* InGaZnO4 with an amorphous structure, O atom (bonded to 1 In, 1 Ga and 1 Zn; 3.17 Å from the defect) at interstitial H (charge +1; as a hydroxyl; nearest metals Ga at 2.5 Å, Zn at 2.5 Å, Zn at 2.5 Å, Zn at 2.6 Å and Ga at 3.0 Å): LAK on r2SCAN geometries (remark: such values missed their lab check; a learned potential made the glass) ¹⁷O quadrupole coupling constant (C_Q) 3.77 MHz